## beryllium phosphide BeP2 [C2/c, #15], Sb substituting for P (Sb_P) (site 2 of 5), 3.12% Sb doping
DD-r²SCANH results
calculated largest eigenvalue gap in the neighborhood of the Fermi level: 1.577 eV
calculated gap between the highest occupied and lowest unoccupied levels: 1.577 eV